compound	system	theory	remark	energy change on moving the solute from a substitutional site in bulk TiSi₂ to the most stable segregation site [eV]
substitutional W on a Si site at the C54 TiSi₂(001)/bilayer graphene coincidence interface	one solute per 0.59 nm², 1:4 surface-cell ratio, relative rotation 0.1°, graphene under -2.8% and -3.4% strain, lattice constants a < b < c	rev-vdW-DF2	not checked against measurements; an idealized interface, with no sites tried inside the graphene	-1.55